Q: What does r2SCAN meta-GGA give for BeSiN2 (Pmc21)?
A: The net magnetic moment μ is 0.0 μB/atom.

Task: estimate the r²SCAN+D3 result for bismuth sulfide iodide (C2/m).
Answer: net magnetic moment μ 0.0 μB/atom

Task: estimate the r2SCAN meta-GGA result for Lu2PI (R-3m).
Answer: net magnetic moment μ 0.0 μB/atom

Q: What does r2SCAN meta-GGA give for perovskite calcium metaplumbate?
A: The net magnetic moment μ is 0.0 μB/atom.

Q: What does rev-vdW-DF2 give for β-tin monoselenide (Cmcm)?
A: The net magnetic moment μ is 0.0 μB/atom.

Task: estimate the HSE06 hybrid DFT result for In5Cr3O12 (I213).
Answer: net magnetic moment μ 0.5 μB/atom

Q: What does r2SCAN meta-GGA give for Rb2Sb4O7 (P-1)?
A: The net magnetic moment μ is 0.0 μB/atom.

Q: What does r2SCAN meta-GGA give for Li2Be2SiTe5 (C2)?
A: The net magnetic moment μ is 0.0 μB/atom.

Task: estimate the r²SCAN+rVV10 result for AgSbI4 (P2/m).
Answer: net magnetic moment μ 0.0 μB/atom

Task: estimate the r²SCAN+rVV10 result for LiSrN (P4/nmm).
Answer: net magnetic moment μ 0.0 μB/atom

Task: estimate the r2SCAN meta-GGA result for TaVH4 (P3m1).
Answer: net magnetic moment μ 0.0 μB/atom

Task: estimate the r2SCAN meta-GGA result for tetragonal scheelite BiVO4 (I41/a).
Answer: net magnetic moment μ 0.0 μB/atom

Task: estimate the r²SCAN+rVV10 result for Sr2CdAs2 (Cmc21).
Answer: net magnetic moment μ 0.0 μB/atom

Task: estimate the r2SCAN meta-GGA result for YAgS2 (R-3m).
Answer: net magnetic moment μ 0.0 μB/atom

Task: estimate the r2SCAN meta-GGA result for AlTi3N2 MAX phase.
Answer: net magnetic moment μ 0.0 μB/atom

Task: estimate the r²SCAN+rVV10 result for ordered Rb2Ba0.5Sr0.5Ag (R3m).
Answer: net magnetic moment μ 0.0 μB/atom

Task: estimate the r2SCAN meta-GGA result for CaCd2N2 (P-3m1).
Answer: net magnetic moment μ 0.0 μB/atom

Task: estimate the DFT (PBEsol) result for MgPd3In (I4mm).
Answer: net magnetic moment μ 0.0 μB/atom

Task: estimate the DFT (PBEsol) result for Cs4(N3)3Br (Im-3).
Answer: net magnetic moment μ 0.0 μB/atom

Q: What does r2SCAN meta-GGA give for DyCuW2O8 (P-1) (remark: 4f moments left out)?
A: The net magnetic moment μ is 0.0 μB/atom.

Task: estimate the r2SCAN meta-GGA result for Y4CuS3 (I4/mmm).
Answer: net magnetic moment μ 0.0 μB/atom

Task: estimate the r2SCAN meta-GGA result for Th2Ni2SnBi (P-4m2).
Answer: net magnetic moment μ 0.0 μB/atom

Task: estimate the r²SCAN+rVV10 result for ScInOCl2 (Cmcm).
Answer: net magnetic moment μ 0.0 μB/atom

Q: What does r2SCAN meta-GGA give for bcc beryllium?
A: The net magnetic moment μ is 0.0 μB/atom.

Task: estimate the r2SCAN meta-GGA result for MoFeP2 (P63/mmc).
Answer: net magnetic moment μ 0.0 μB/atom

Task: estimate the r2SCAN meta-GGA result for YbAl2Ge2 (P-3m1).
Answer: net magnetic moment μ 0.0 μB/atom

Task: estimate the r2SCAN meta-GGA result for Ac2Hg2InGa5 (P-4m2).
Answer: net magnetic moment μ 0.0 μB/atom

Q: What does r2SCAN meta-GGA give for UCoC2 (P4/nmm)?
A: The net magnetic moment μ is 0.0 μB/atom.

Task: estimate the r2SCAN meta-GGA result for caesium molybdate (Fddd).
Answer: net magnetic moment μ 0.0 μB/atom

Q: What does r2SCAN meta-GGA give for Sm3Ta2N6 (I4/mmm) (remark: 4f moments left out)?
A: The net magnetic moment μ is 0.0 μB/atom.

Task: estimate the r²SCAN+rVV10 result for Ta2Si2CN4 (P-3m1).
Answer: net magnetic moment μ 0.0 μB/atom

Task: estimate the r²SCAN+rVV10 result for PbGe2S3 (P21/c).
Answer: net magnetic moment μ 0.0 μB/atom